Simulation summary

[r2SCAN+rVV10 on rescaled r2SCAN geometries] Ti2AlC [P63/mmc], He trapped at a vacancy of Ti (remark: not checked against measurements; the lone vacancy reconstructs, with one Al atom moved from its own site to a site of Ti): base-10 logarithm of the number of vacancies per host atom needed to bind half of the helium atoms at 100 °C = -26.0, base-10 logarithm of the number of vacancies per host atom needed to bind half of the helium atoms at 400 °C = -14.7, base-10 logarithm of the number of vacancies per host atom needed to bind half of the helium atoms at 800 °C = -9.4